Calculated properties

compound & symmetry & functional & result \\
\hline
Sr3CaLa2Te6 & #12 & r2SCAN+rVV10 & occupied Te 5p band centre relative to EF -3.72 eV \\
UCr6P4 & #59 & r²SCAN & occupied P 3p band centre relative to EF -4.65 eV \\
Ge13Sb13Te32 & #1 & r2SCAN+rVV10 & occupied Sb 5p band centre relative to EF -4.15 eV; electron occupation of the 5s subshell per tellurium atom 1.8; occupied Te 5s band centre relative to EF -11.51 eV; electron occupation of the 5p subshell per tellurium atom 4.2; occupied Te 5p band centre relative to EF -3.04 eV \\
NiSbSe4 & #10 & r2SCAN+rVV10 & occupied Se 4p band centre relative to EF -3.27 eV \\
U3MnSb5 & #193 & r²SCAN & occupied Sb 5s band centre relative to EF -9.48 eV; electron occupation of the 5p subshell per antimony atom 3.4; occupied Sb 5p band centre relative to EF -2.81 eV \\
Y6GaSe2S3 & #12 & r²SCAN & occupied Se 4p band centre relative to EF -4.84 eV; electron occupation of the 3p subshell per sulfur atom 4.7; occupied S 3p band centre relative to EF -5.35 eV \\
ZrAsS & #71 & r²SCAN & occupied S 3p band centre relative to EF -3.46 eV \\
K2Ce2InS6 & #12 & r2SCAN+rVV10 & occupied In 5s band centre relative to EF -6.47 eV; electron occupation of the 5p subshell per indium atom 1.5; electron occupation of the 3p subshell per sulfur atom 4.7; occupied S 3p band centre relative to EF -2.39 eV \\